| formula | space group | method | remark | energy of formation [eV/atom] |
|---|---|---|---|---|
| Y3In3ZrTe8 | R-3m | MS2 | doubtful: it includes the strain energy of another functional's geometry | -0.97 |
| Mn3Co4 | I4mm | PET-OMat-S (machine-learned potential) | - | 0.04 |
| Ba2AgB2Se6 | C2/m | HSE06 | doubtful: it includes the strain energy of another functional's geometry | -0.93 |
| Cr6SnP | Pm-3 | HSE06 | - | 0.79 |
| W16AgAu | C2/m | HSE06 | doubtful: it includes the strain energy of another functional's geometry | 0.31 |
| C8H8BrNS2 | P21 | rVV10 | - | -0.10 |
| In5AlP3Sb3 | Amm2 | AM05 | doubtful: it includes the strain energy of another functional's geometry | 0.05 |
| Ni4CuIn | F-43m | GGA-PBEsol | - | 0.02 |
| In4B3P6Sb | R3m | r2SCAN+rVV10 | - | 0.06 |
| HfFeCo4 | F-43m | r²SCAN | - | -0.19 |
| Ga3In4As4Sb3 | R3m | r²SCAN | - | -0.33 |
| Al4N2AsSb | Pmm2 | PET-OMAD-S (machine-learned potential) | - | -0.48 |